First-principles data

PBEsol predicts that LiNbO3-type ZnSnO3 (space group R3c) has a volume of 11.3 Å3/atom.
r2SCAN+rVV10 gives KZn4As2P (space group P4/mmm) a shear modulus of 22 GPa and a Young modulus of 57 GPa.
HSE06 predicts that AgAl3As2Te2 (space group P-4m2) has a calculated direct band gap of 1.63 eV.
QSGW predicts that wurtzite-derived Zn3MoN4 has a calculated bandgap of 3.84 eV.
the study of a defect (r2SCAN+rVV10, against HSE06's band edges) gives Rh on Sn's site in Cd2SnSiAs4 (space group I-4) a defect formation energy for a midgap Fermi level, minimized over the allowed atomic chemical potentials of 2.42 eV and a defect formation energy at mid-gap on the lowest-energy site under the most favorable growth conditions of 2.42 eV.
r2SCAN gives the (10-11) surface plane of Y3Rh2In3 (space group P-62m, #189) a specific surface energy of 1.19 J/m^2.
r2SCAN+rVV10 gives β-bismuth tetratitanate a calculated bandgap of 2.50 eV. Experimentally, Bi2Ti4O11 (monoclinic, C2/c) has an optical gap of 3.24 eV (powder, UV-Vis diffuse reflectance).
r2SCAN predicts that LiSb3O8 (space group C2/c, #15) has an incompressibility of 138 GPa.
r2SCAN gives Ag2In2GeS6 (space group Cc, #9) a hydrogenic donor binding energy of 36.2 meV, an effective donor Bohr radius a_D of 19.7 angstrom and an effective static dielectric constant seen by a point charge of 10.1.
r2SCAN+rVV10 gives Y2AuTe (space group Cmcm, #63) a lowest antisite pair formation energy of 1.11 eV.
G0W0 with spin-orbit coupling predicts that NaInS2 (space group R-3m) has a calculated bandgap of 3.30 eV. Measurements on NaInS2 (R-3m) find a band gap of 2.3 eV.
PBEsol gives mercury pyroantimonate (Hg2Sb2O7) (space group Fd-3m, #227) a mass per unit volume of 8.92 g/cm^3, a decomposition energy (negative if stable) of -40 meV/atom and an electronic DOS g(E_F) of 0.02 per eV per atom.